Q: What does r²SCAN with spin–orbit coupling give for C12H7FO3 (P-1)?
A: The r2SCAN gap with the coupling is 2.79 eV.

Q: What does r²SCAN with spin–orbit coupling give for indium monosulfide (P$\bar{6}$m2, No. 187)?
A: The r2SCAN gap with the coupling is 1.24 eV.
When InS (orthorhombic, Pnnm) is measured, the band gap is 1.9 eV.

Task: estimate the r²SCAN with spin–orbit coupling result for YGeSbO5 (Pbca).
Answer: r2SCAN gap with the coupling 3.71 eV

Q: What does r²SCAN with spin–orbit coupling give for Ag$_2$GeTeS$_2$ (Imm2, No. 44)?
A: The r2SCAN gap with the coupling is 0.41 eV.

Task: estimate the r²SCAN with spin–orbit coupling result for sodium silicide (C2/c, No. 15).
Answer: r2SCAN gap with the coupling 1.49 eV

Task: estimate the r²SCAN with spin–orbit coupling result for BaAg2HfS4 (I222).
Answer: r2SCAN gap with the coupling 1.30 eV

Task: estimate the r²SCAN with spin–orbit coupling result for Sr$_2$BiGaS$_5$ (Cmc2$_1$, No. 36).
Answer: r2SCAN gap with the coupling 1.69 eV

Q: What does r²SCAN with spin–orbit coupling give for LiNH$_2$SO$_3$ (Pca2$_1$, No. 29)?
A: The r2SCAN gap with the coupling is 6.30 eV.

Q: What does r²SCAN with spin–orbit coupling give for C$_{16}$H$_{21}$BrO (P2$_1$, No. 4)?
A: The r2SCAN gap with the coupling is 3.80 eV.

Task: estimate the r²SCAN with spin–orbit coupling result for C$_2$H$_7$N$_7$ (Pnma, No. 62).
Answer: r2SCAN gap with the coupling 5.19 eV

Q: What does r²SCAN with spin–orbit coupling give for PbC12N4H10Cl2 (P-1)?
A: The r2SCAN gap with the coupling is 1.99 eV.

Task: estimate the r²SCAN with spin–orbit coupling result for KInGa$_2$Br$_8$ (P$\bar{3}$, No. 147).
Answer: r2SCAN gap with the coupling 3.06 eV